Simulation summary

| formula | system | method | remark | integrated IR absorption intensity per cell, polarised along the surface normal [km/mol] |
|---|---|---|---|---|
| SiO2(101) (α-cristobalite, 4.9 single silanols/nm²) | band of the bend of OH bonded to Al (the higher in wavenumber of 2 such; one mode per cell) at the reacting site before the step Al-O-H* + Hf(NMe2)4 → Al-O-Hf(NMe2)3* + HNMe2 (earlier: AlMe3 monomer binds at O-H and loses Me as CH4, then H2O replaces the grafted group's Me with OH, releasing CH4 (twice)), computational cell 1.6 nm² in area | rev-vdW-DF2 | not checked against measurements; less sure, as it couples to atoms that were held | 1.1 |